1. surface-hydroxylated m-ZrO2(-111) (4.5 OH_br/nm²), surface Zr atom (bonded to 6 O and H; 1.3 Å below the adsorbate-free surface's top heavy atom) beside intact adsorbed SiH2I2, coverage 0.75 per nm²: HSE06 ΔSCF on r2SCAN+rVV10 geometries (remark: its lab check passed, but had no case like this; at best metastable, as a reacted form is lower; a bond of the surface opens; less sure for a transition metal in a compound) ΔBE(Zr 3d5/2) vs. the substrate peak 0.21 eV